* gas-phase reaction SiMe3F → SiMe2F + Me: a collision-limit estimate on PBE0-D3(BJ) (remark: not checked against measurements) log10 of an upper bound on the high-pressure rate constant in s⁻¹ (200 °C) -23.3, log10 of an upper bound on the high-pressure rate constant in s⁻¹ (300 °C) -16.0, log10 of an upper bound on the high-pressure rate constant in s⁻¹ (400 °C) -10.8
* pristine Cu(111), N atom (in N2; bonded to N, and to Cu of the surface) of reacted N2O (split into N2 (on Cu) and O (on Cu)), θ = 1.14 nm⁻²: r²SCAN on r²SCAN+rVV10 geometries (remark: other products may be lower) Bader charge of N (ground state) -0.40 e, Bader charge of N (with the core hole, counting its charge) -0.80 e, adsorbate's gain of Bader electrons with the core hole (which overstates the charge transfer) 0.95
* halite-type GaN with indium replacing 50% of the host cations, zero stress, one Ga₂₄In₂₄N₄₈ special quasirandom structure (SQS): r²SCAN+rVV10 mean Bader charge of Ga 1.67 e, mean Bader charge of In 1.67 e, mean Bader charge of N -1.67 e
* one S dopant at a first-layer Rh lattice site of the Rh(100) slab, S shifts off the site during geometry optimization: BEEF-vdW on rescaled rev-vdW-DF2 geometries (remark: the same calculation in rev-vdW-DF2 missed its lab check on pure metals) substitution energy (S taken from gaseous H2S minus H2, Rh returned to solid Rh) -1.68 eV, segregation energy (from the like site 3.7 Å deep, negative if this site is favored) -2.92 eV
* quartz (silicon dioxide) in P3₂21, No. 154, Os dopant on a Si site, μ_tot(q = +1) = 1 μB, μ_tot(q = 0) = 0 μB: r2SCAN (remark: the spin is unsure; from an extrapolated curve; such barriers missed their lab check, and real ones can be far lower) classical capture barrier from the configuration-coordinate curves (hole capture at charge 0) 0.63 eV
* bare NiSi(010), in the setting Pnma, whose b is the shortest axis, surface Ni atom (bonded to 4 Si, and to Ga of the adsorbate; 0.1 Å above the adsorbate-free surface's top heavy atom) beside reacted GaEt3 (split into C2H5Ga (on Ni) and 2 × C2H5 (on Si)), coverage 0.89 per nm²: r²SCAN ΔSCF on r²SCAN+rVV10 geometries (remark: its lab check passed, but had no case like this; the thin slab distorts; the surface is metastable, as it has a lower form; its calibration, in a metal, may not carry over; other products may be lower) core-level Ni 2p3/2 binding energy (from the Fermi level, calibrated to one measured line) 853.32 eV
* bare Ru(0001), reaction Ru(tmm)(CO)3 → Ru(tmm)(CO)2* + CO* (Ru(tmm)(CO)3 = tricarbonyl(trimethylenemethane)ruthenium) at a full inhibitor layer of butylphosphonic acid (bound by BuPO3H2 → PC4H10O3* + ½ H2; 5.7 per nm²), less one molecule per cell,, 1.57 nm² cell, gas at 10 Pa: transition-state theory on optB88-vdW//r²SCAN+rVV10 (remark: not checked against measurements; from a constrained structure, not a true saddle; the inhibitors move aside, over an unknown barrier; the reference layer relaxed to a lower form; with estimated vibrations) log10 of the rate constant of the reaction from the adsorbed state in s⁻¹ (250 °C) -23.8
* amorphous Si₃N₄ with surface densities of 4.3 NH₂ and 4.3 NH per nm², reaction [C4H11O3Si]* + Ru(tmm)(CO)3 → [C4H11O3Si]Ru(tmm)(CO)2* + CO (Ru(tmm)(CO)3 = tricarbonyl(trimethylenemethane)ruthenium) at a full inhibitor layer of butyltrihydroxysilane (bound by Si(nBu)(OH)3 + NH2* → SiC4H11O3* + NH3; 3.4 per nm²), less one molecule per cell,, 1.16 nm² periodic slab, gas held at 10 Pa: transition-state theory on HSE06-D3(BJ)//r²SCAN+rVV10 (remark: not checked against measurements; its edge-sharing tetrahedra may be unusually reactive; one patch of a glass that a learned potential made; the reference layer relaxed to a lower form; the slab has a lower form; with estimated vibrations) log10 of the net rate per site in s⁻¹, ignoring competing reactions (150 °C) -15.8, log10 of the net rate per site in s⁻¹, ignoring competing reactions (250 °C) -12.8, log10 of the net rate per site in s⁻¹, ignoring competing reactions (350 °C) -10.7
* clean, stepped (001) surface of silicon (2×1, SB steps, rebonded edge), reaction GeCl2(g) → GeCl2* (addition to dangling bonds; the Ge atom bridges the two sites) at two neighbouring rebonded atoms at a step's foot (bare Si and bare Si), slab model with a 4.73 nm² lateral cell: RPBE//r²SCAN+rVV10 (remark: not checked against measurements; a structure isn't fully relaxed; its electronic state is in doubt; the steps were kept buckled, though a level form with spins is lower in some methods) reaction energy (from the separated reactants to the product) -1.39 eV
* the reaction Al(dmap)I* → Al(dmap)* + I* on Al-terminated θ-CuAl2(001), dmap: 1-dimethylamino-2-propoxide: rev-vdW-DF2 (remark: this method missed its lab check; the top lies below the separated reactants or products) activation barrier from the adsorbed reactant 0.28 eV
* SiHCl₃/NbSi₂(101̄2) (Si-terminated): detailed balance with unit sticking on r²SCAN+rVV10//rev-vdW-DF2 (remark: the same calculation in rev-vdW-DF2 missed its lab check on binding energies; some starts fell apart, so it may be short-lived) log10 of the desorption rate constant in s⁻¹ (200 °C) 12.3, log10 of the desorption rate constant in s⁻¹ (300 °C) 12.8, log10 of the desorption rate constant in s⁻¹ (400 °C) 13.1
* SiMe3Cl adsorbed on Si0.5Ge0.5(100), with OH on each dimer's Si and H on its Ge, on alternate sides of the row, molecular adsorption, coverage 0.82 nm⁻²: rev-vdW-DF2//r²SCAN+rVV10 (remark: not checked against measurements; one random arrangement of the alloy) adsorption energy (negative if bound) -0.52 eV
* reaction of GeCl₄ with SiH₂Cl₂ to form GeCl₃SiHCl₂ and HCl in the gas phase: transition-state theory with Eckart tunneling on ωB97M-V//ωB97X-D3(BJ) (remark: not checked against measurements) log10 of the reaction probability per collision (100 °C, high-pressure limit) -40.2, log10 of the reaction probability per collision (200 °C, high-pressure limit) -32.8, log10 of the reaction probability per collision (300 °C, high-pressure limit) -27.9, log10 of the reaction probability per collision (400 °C, high-pressure limit) -24.4
* reaction star-C4* → CCC* + C* on Al-terminated γ-TiAl(110), star-C4: three bare carbon atoms around a fourth: harmonic transition-state theory on r²SCAN+rVV10//rev-vdW-DF2 (remark: the same calculation in rev-vdW-DF2 missed its lab check on barriers; the slab's lower magnetic state isn't used) log10 of the forward rate constant in s⁻¹ (200 °C) 1.5, log10 of the forward rate constant in s⁻¹ (300 °C) 3.6, log10 of the forward rate constant in s⁻¹ (400 °C) 5.0, log10 of the backward rate constant in s⁻¹ (300 °C, per site at unit coverages) -1.5
* H interstitial defect in a low-density amorphous InGaZnO₄ network (5.53 g cm⁻³), 168-atom cell, configuration 5, Fermi energy at the conduction band edge, ½H₂ reference: HSE06 (remark: a learned potential made the glass; the activation energy is too high, to judge by measurements) lowest formation energy plus long-range migration barrier (charge +1) 0.26 eV
* the gas-phase silylation RhCl(PF3)2 + SiH4 → Rh(SiH3)(PF3)2 + HCl: PBE0-D3(BJ)//ωB97X-D3(BJ) (remark: not checked against measurements) reaction enthalpy at 298 K 35.0 kJ/mol
* rhombohedral lead zirconate titanate 50/50 in R3m, No. 160, Ta in an interstitial position: DD-RSH-CAM (remark: a lower state may be missing; the guest may have taken a host atom's site; an unsure finite-size correction; this method missed its lab check on levels) emission width at 300 K (hole capture at charge +4) 0.56 eV
* GaN (wurtzite), In content 16.7% of cation sites, (0001) film, +1% biaxial strain, one Ga₄₀In₈N₄₈ SQS, single-domain: r²SCAN+rVV10 (remark: not checked against measurements) piezoelectric constant e33 1.02 C/m², piezoelectric constant e31 -0.39 C/m², piezoelectric constant e15 -0.29 C/m², piezoelectric constant e31,f of a clamped film -0.67 C/m²
* monoclinic iridium ditelluride in C2/m, No. 12, r2SCAN-relaxed structure, b < c < a: r²SCAN+SOC mean Fermi velocity 4.72 ×10⁵ m/s
* gaseous (CH3)3CC(OH)CHCO: ωB97M-V//ωB97X-D3(BJ) (remark: not checked against measurements) adiabatic electron affinity (the anion is rearranged) 2.82 eV
* amorphous In-Ga-Zn oxide (In:Ga:Zn = 2:3:1), In atom (neighbours O at 2.06, 2.09, 2.10, 2.32 and 2.41 Å; nearest metal Ga at 3.03 Å; 2.15 Å from the defect) at an O vacancy (charge +1; the missing O was bonded to 3 In; nearest metals In at 2.0 Å, In at 2.1 Å, In at 2.5 Å, Zn at 3.4 Å and Ga at 3.5 Å): HSE06 on r²SCAN geometries (remark: a learned potential made the glass; this form is never the stable one in HSE06) net s spin on the atom (in its PAW sphere) 0.034 electrons, net p spin on the atom (in its PAW sphere) 0.024 electrons, net d spin on the atom (in its PAW sphere) 0.011 electrons
* gas-phase reaction MgCp2(OH2) → MgCp2 + H2O: CCSD(T)//PBE0-D3(BJ) (remark: not checked against measurements) bond dissociation enthalpy at 298 K 21.6 kJ/mol
* ZnO (wurtzite), Mg content 4.17% of cation sites, zero stress, one Zn₄₆Mg₂O₄₈ special quasirandom structure (SQS): HSE06 (remark: not checked against measurements) longitudinal sound speed along c at open circuit 6.50 km/s
* reaction in water of the HF₂⁻ anion with the silicon nitride model compound Si(NH₂)F₂-NH₂ to break the Si–N bond, associative pathway, 3 additional explicit waters, etchant concentration 1 mol/L: DLPNO-CCSD(T)/CBS//B3LYP-D4 plus ωB97M-V/SMD solvation (remark: this method missed its lab check) Gibbs energy of the reactant complex relative to the separated reactants (25 °C) 28.2 kJ/mol, Gibbs energy of the first transition state relative to the separated reactants (Si-F forms, 25 °C) 42.6 kJ/mol, Gibbs energy of the first intermediate relative to the separated reactants (adduct, 25 °C) -2.5 kJ/mol, Gibbs energy of the second transition state relative to the separated reactants (2 H transfers, 25 °C) 7.9 kJ/mol, Gibbs energy of the second intermediate relative to the separated reactants (adduct, 25 °C) -40.4 kJ/mol, Gibbs energy of the third transition state relative to the separated reactants (Si-F forms, 25 °C) -8.3 kJ/mol
* a free-standing (111) film of 8 cation layers cut from cubic (Fm-3m) ZrO2, bare, held to its symmetry: r²SCAN+rVV10 (remark: not checked against measurements; keeps its phase only while its symmetry is held) surface stress along the cell's 7.18 Å edge (positive if tensile) 5.49 N/m, surface stress perpendicular to the cell's 7.18 Å edge (positive if tensile) 5.49 N/m, magnitude of the shear surface stress along the cell's 7.18 Å edge 0.00 N/m
* aqueous equilibrium [TeO(OH)2(H2O)] + Cl⁻ + H2O + H⁺ ⇌ [TeCl(OH)3(H2O)2]: ωB97M-V/C-PCM//B3LYP-D4 with no outer waters and a literature proton hydration energy (remark: not checked against measurements, and ωB97M-V/SMD's mean absolute error on binding constants is 8.1 log units) log10 of the equilibrium constant at 25 °C 5.5
* random zinc-blende Ga0.5Al0.5As alloy: r2SCAN lattice constant a 5.675 Å, mean Al-As bond length 2.457 Å, mean As-Ga bond length 2.458 Å
* reaction Ni(CH2CHCH2)(Cp)* → Ni(cyclo[CCHCHCHCH])(CH2CHCH2)* + H* on Al/Ni-terminated NiAl(110) precovered with 12.8 Al per nm², slab area 0.94 × 10⁻¹⁴ cm² per cell: r²SCAN+rVV10//rev-vdW-DF2 (remark: the same calculation in rev-vdW-DF2 missed its lab check on clean surfaces' barriers) activation barrier from the adsorbed reactant 1.15 eV, energy of the transition state relative to the gas-phase reactant 0.37 eV
* In-Ga-O in the amorphous phase (In:Ga at. ratio 1:1), O atom (bonded to 2 In and 1 Ga; 3.61 Å from the defect) at interstitial H (charge -1; as a hydroxyl; nearest metals Ga at 2.4 Å, Ga at 2.4 Å, Ga at 2.6 Å, In at 2.9 Å and In at 3.1 Å): HSE06 on r²SCAN geometries (remark: such values missed their lab check; a learned potential made the glass; it may ionize in a larger cell; metals trap two of the electrons, and in HSE06 such forms are almost never as stable as charge +1; includes a lasting rearrangement of the glass; the sign means little, as η is near 1) quadrupole coupling C_Q of ¹⁷O 6.00 MHz
* vapor-phase conversion of Co(CH₂CHCH₂)(CO)₃ to Co(N(CH₃)₂)(CO)₃ by ligand exchange with SiH₃N(CH₃)₂ (byproduct SiH₃CH₂CHCH₂): PBE0-D3(BJ)//ωB97X-D3(BJ) (remark: not checked against measurements; part of the path wasn't followed, so the barrier may be higher) transition-state enthalpy at 298 K (relative to the separated reactants, singlet path) 169.1 kJ/mol
* a bilayer of WSSe (Se-W-S from the bottom) on WSe2 in AbA CaC stacking, sites lettered from the bottom, anions in capitals, strained to a common lattice: HSE06 on r²SCAN+rVV10 geometries (remark: not checked against measurements) calculated band gap 1.85 eV
* P substituting for Ru at the metastable form of the coincidence interface of RuAl(110) with O-terminated α-quartz SiO2(0001), one solute atom per 1.26 nm², matched at 10:6 surface cells, rotated by 0°, SiO2 strained by 1.1% and -1%: RPBE (remark: the same calculation in r2SCAN missed its lab check; an idealized interface, with no sites tried inside the SiO2; the partner has distorted; the clean interface may be only metastable; the host has moments that may be an artifact; the interface was relaxed in a higher electronic state; the conductor would break within itself first; the fracture surfaces are metastable; the bare oxygen-rich face may have a lower form) Rice-Wang change in the work of separation per solute atom (negative if embrittling) (solute on the RuAl fracture surface) 0.02 eV